## Ir(111), with a quarter layer of O in fcc hollows (2×2), surface Ir atom (bonded to 9 Ir, and to Cl of the adsorbate; 1.2 Å below the adsorbate-free surface's top heavy atom) beside intact adsorbed SiH3Cl, coverage 0.98 per nm²
r2SCAN ΔSCF on r2SCAN+rVV10 geometries results
remark: its lab check passed, but had no case like this; at best metastable, as a reacted form is lower
E_B(Ir 4f7/2) (E_F = 0, calibrated to one experimental line): 60.32 eV
Ir 4f7/2 BE shift from the substrate signal: -0.49 eV
initial-state contribution to the Ir 4f7/2 core-level shift relative to the substrate peak: -0.50 eV
final-state term of ΔE_B(Ir 4f7/2) relative to the substrate peak: 0.01 eV